volume diffusion of oxygen in rhodium / r²SCAN+rVV10 (remark: the same calculation in r2SCAN missed its lab check) / migration barrier of the interstitial O: 1.55 eV
InGaZnO₄ in P2/m, Hᵢ–V_In, Ga and Zn ordered in rows, charge -2, on the In site with 6 O at 2.15 to 2.21 Å, atom: In with 6 O at 2.06 to 2.32 Å, 3.2 Å from the defect / r²SCAN ΔSCF (remark: such values missed their lab check, which had only other elements) / In 3d binding energy shift with respect to the corresponding site in the pristine bulk: -0.96 eV / In 3d core-level binding energy shift relative to the average over In sites in the perfect crystal: -0.99 eV / In 3d initial-state CLS vs. the equivalent site in defect-free bulk: -0.97 eV / final-state contribution to the In 3d core-level shift relative to the same site in the perfect crystal: 0.01 eV
fluorinated monoclinic HfO2(-111), with 18.3 F per nm², C atom (bonded to 3 H and O) of intact adsorbed MeOH, coverage 0.76 per nm² / PBEsol ΔSCF on r²SCAN+rVV10 geometries (remark: not checked against measurements; the surface is metastable, as it has a lower form; a bond of the surface opens) / BE(C 1s) − BE(1s of C bonded to 3 H and O in gaseous MeOH): 0.37 eV
interstitial F at the Σ7 (321)[-111] symmetric tilt grain boundary in CsCl-type NiAl, one segregated atom for every 0.92 nm² of boundary / GGA-PBEsol (remark: not checked against measurements) / Rice-Wang strengthening energy per solute atom (positive = strengthening, negative = embrittling), solute in its most stable site on either fracture surface: -2.67 eV
TiCl₄/(2×2)-O/Ru(0001) with a quarter monolayer of hcp-site O, not dissociated, surface concentration 0.99E14 cm-2 / RPA@PBEsol//r²SCAN+rVV10 (remark: not checked against measurements; partly dissociated, with a bond stretched by over 18%; at best metastable, as a reacted form is lower in r2SCAN+rVV10; a bond of the surface opens) / binding energy to the surface (negative if bound): -2.55 eV
aqueous conversion of [Zr(SO3)(OH)2(H2O)4] (dodecahedral, singlet, ligand bound by 2 O) to [Zr(SO3)(OH)2(H2O)2] (octahedral, singlet, ligand bound by 2 O), balanced by liquid water; ligand, in any protonation state: sulfite / r²SCAN-D4/SMD//B3LYP-D4 with no outer waters (remark: not checked against measurements) / standard-state Gibbs free energy change (25 °C): -8.7 kJ mol⁻¹
gaseous SiH3Et, name: ethylsilane / binary-encounter-Bethe (BEB) theory on Hartree-Fock orbitals with an ωB97M-V threshold (remark: not checked against measurements) / total electron ionization cross section at 12 eV: 0.139 Å² / total electron ionization cross section at 15 eV: 1.09 Å² / total electron ionization cross section at 20 eV: 3.44 Å² / total electron ionization cross section at 30 eV: 6.87 Å² / total electron ionization cross section at 50 eV: 9.43 Å² / total electron ionization cross section at 70 eV: 9.83 Å²
rearranged form of amorphous SiO2 with F, recoil ejection of F from the surface, PKA: outermost F with 1 F–Si bond to the surface, E_PKA = 8.741 eV, direction: outward normal, cell: 1.45 nm², temperature: 0 K, one trajectory / r²SCAN molecular dynamics (remark: a learned potential made the glass) / normal kinetic energy of the F atom at 5.93 fs: 6.92 eV / normal kinetic energy of the F atom at 12.92 fs: 4.46 eV / normal kinetic energy of the F atom at 21.68 fs: 2.58 eV / normal kinetic energy of the F atom at 32.79 fs: 1.55 eV / normal kinetic energy of the F atom at 46.16 fs: 1.07 eV / normal kinetic energy of the F atom at 61.28 fs: 0.85 eV
wurtzite GaN, N_Ga center, charge -1, spin 1/2, about Cs symmetry, nucleus: N with 1 N at 1.46 Å and 3 Ga at 1.98 to 2.14 Å, 1.46 Å from the atom with the most spin, mean of 2 alike / HSE / ¹⁴N A-tensor eigenvalue of smallest magnitude: -4.33 MHz / principal component of A(¹⁴N) with the second-largest magnitude: -5.09 MHz / principal ¹⁴N hyperfine coupling constant of largest magnitude: 5.42 MHz / core-polarization contribution to the ¹⁴N isotropic hyperfine coupling constant: -2.29 MHz
clean Mo(110), MoCl5 adsorbed on a full inhibitor layer of hexanethiol (bound by HexSH → C6H13* + S* + ½ H2; 2.6 per nm²), less one molecule per cell,, A = 1.54 nm², P = 10 Pa / transition-state theory on r²SCAN+rVV10 (remark: not checked against measurements; with estimated vibrations) / log₁₀ of the equilibrium fractional surface coverage of the undissociated molecule at 400 °C, reactions excluded: 0.0
CH₃CNC(CH₂)CH₂_ads → CH₂C(CH₂)NCCH₂_ads + H_ads on aluminum-terminated theta-phase CuAl₂(001) / optB88-vdW//rev-vdW-DF2 (remark: not checked against measurements; the surface itself rearranges) / energy of reaction with all species adsorbed separately: 0.16 eV
P substituting for Cu at the coincidence interface of Al-terminated θ-CuAl2(001) with two sheets of graphene, one solute atom per 1.08 nm², matched at 3:20 surface cells, rotated by 15°, graphene strained by 3.5% and -0.4% / r²SCAN+rVV10 (remark: not checked against measurements; an idealized interface, with no sites tried inside the graphene) / bulk-to-free-surface segregation energy of a substitutional solute, bulk CuAl₂ to CuAl₂ fracture surface (negative ⇒ segregation favoured): -1.11 eV
substitutional Re on the Ru site in amorphous Ru₅₀Ta₅₀, averaged over sites / RPBE on r²SCAN geometries (remark: not checked against measurements; a learned potential made the glass; only 2 sites gave a value; sites were chosen for an easy hop of the host's atom) / attractive interaction energy with a neighbouring Ru vacancy (negative if repulsive): -0.20 eV / energy barrier for hopping into an adjacent Ru vacancy: 0.62 eV
reaction Al(MeCp)I* → AlI* + (MeCp)* on Al/Sc-terminated Al3Sc(111) / optB88-vdW//rev-vdW-DF2 (remark: the same calculation in rev-vdW-DF2 missed its lab check; an adsorbate has partly split) / Ea from the adsorbed reactant: 0.20 eV
gas-phase negative ion formation via e⁻ + BCl₃ → BCl₂ + Cl⁻ / ωB97M-V//ωB97X-D3(BJ) (remark: not checked against measurements) / minimum energy thermochemically required for the reaction at 0 K: 1.58 eV
gaseous SeO(OH)2, name: dihydroxooxoselenium / ωB97M-V//ωB97X-D3(BJ) (remark: not checked against measurements) / ionisation energy (vertical): 10.89 eV / adiabatic ionization energy (AIE): 10.49 eV / AEA to a weakly bound anionic complex of fragments: 1.80 eV / VDE of the anionic complex of weakly interacting fragments: 2.84 eV
interstitial O in amorphous In-Ga-Zn oxide (In:Ga:Zn = 1:3:6), at a site where it rests at charge 0 as a peroxide ion, with O bonded to Zn at 1.92 Å, Zn at 1.95 Å, Zn at 2.24 Å, and O bonded to Zn at 1.98 Å, Zn at 2.10 Å / r²SCAN (remark: a learned potential made the glass; not checked against measurements, and a related check on crystals missed; a single hole may be bound too weakly; one site in one model; includes a lasting rearrangement of the glass) / (0/−1) charge transition level below the CBM: 0.76 eV / (−1/−2) charge transition level below the CBM: 1.08 eV / acceptor ionization energy (0/−1): 0.91 eV / (−1/−2) charge transition level above the VBM: 0.60 eV
C₂H₂ on Si-terminated NiSi₂(111) / rev-vdW-DF2 (remark: this method missed its lab check) / ΔE_ads (negative for stable adsorption): -1.91 eV / ΔE_form (ref. CH₄(g) and H₂(g)): 2.59 eV
Mo native oxide, modeled as a-MoO₃ with 4.1 OH/nm², reaction MoCl5 → MoCl4* + Cl* at a full inhibitor layer of aniline (bound by aniline + OH* → C6H6N* + H2O; 2.7 per nm²), less one molecule per cell,, in-plane cell area 1.46 nm² / HSE06-D3(BJ)//r²SCAN+rVV10 (remark: not checked against measurements; one patch of a glass that a learned potential made) / final-state energy with products adsorbed, relative to reactants at infinite separation: -2.06 eV
an isolated pair of neutral K and Os atoms, lowest electronic state found, positive if the Os end is positive / scalar-relativistic r²SCAN / dipole at 0.7 Å internuclear separation: -0.65 D / dipole at 0.8 Å internuclear separation: -0.04 D / dipole at 0.9 Å internuclear separation: 0.95 D / dipole at 1 Å internuclear separation: 0.61 D / dipole at 1.1 Å internuclear separation: 0.90 D / dipole at 1.2 Å internuclear separation: 0.72 D
amorphous In-Zn oxide (In:Zn = 2:1), O atom (bonded to 3 In; 2.48 Å from the defect) at an O vacancy holding two H (charge +2; as one H on metal and a hydroxyl; the missing O was bonded to 2 In and 2 Zn; nearest metals In at 2.0 Å, Zn at 2.1 Å, In at 2.7 Å, Zn at 3.3 Å and Zn at 3.4 Å) / LAK on r²SCAN geometries (remark: such values missed their lab check; a learned potential made the glass) / C_Q(¹⁷O): 4.12 MHz
HfZrO4 in Pc, La on Zr's site, polar orthorhombic phase, Hf and Zr in alternate (001) planes, charge +2, spin 3/2, about C1 symmetry, nucleus: Zr with 7 O at 2.01 to 2.26 Å, 2.2 Å from the atom with the most spin / PBEsol on HSE06 geometries (remark: a lower, rearranged state exists; the ground state is unsure; the defect's images may have set the spin's place; the isotropic part is numerically unsure by about 3 MHz; the isotropic part lacks core polarization) / isotropic ⁹¹Zr HFCC: 4.46 MHz
clean Cu(100), ordered monolayer of the phosphonic acid C10H6F17O3P (R-PO(OH)2 → RPO3* + H2, R = 1H,1H,2H,2H-perfluorodecyl), 3.16 molecules/nm², 1 per cell / r²SCAN+rVV10 on rev-vdW-DF2 geometries (remark: this kind of calculation missed its lab check; such changes were mostly too negative) / work function shift ΔΦ on coating: 1.70 eV
the reaction Al(N(CH3)3)* → Al* + N(CH3)3* on Al-terminated RuAl(100) / harmonic transition-state theory on optB88-vdW//rev-vdW-DF2 (remark: the same calculation in rev-vdW-DF2 missed its lab check on barriers; only an estimate, as no saddle converged) / log₁₀ of the forward rate constant kf (s⁻¹) at 200 °C: 11.2 / log₁₀ of the forward rate constant kf (s⁻¹) at 300 °C: 11.5 / log₁₀ of the forward rate constant kf (s⁻¹) at 400 °C: 11.7